DFT results

DFT-r2SCAN predicts that an O atom (bonded to 2 Ga and 1 Zn at 1.82 to 2.04 Å) in amorphous Ga-Zn-O with Ga:Zn = 5:1 (melt-quench model no. 7, without defects) (remark: such values missed their lab check; a learned potential made the glass) has a ¹⁷O quadrupolar coupling constant C_Q of 6.02 MHz and a quadrupolar asymmetry parameter ηQ of 0.74.